r²SCAN+U predicts that Sr7Mn4O12 [P21/c] (remark: without LO-TO splitting) has a highest zone-center phonon of 644 cm⁻¹.
DFT-r2SCAN gives Pt$_{2}$AlCrO$_{8}$ [Immm] a magnetic moment of 0.10 μB per atom.